DFT results

formula  symmetry  case  method  formation energy E_f [eV]
LiZr3  No. 139  neutral lithium-on-zirconium antisite (LiZr) (site 2 of 2), 32-atom cell, Zr-rich  MACE-MPA-0 (machine-learned potential)  -0.3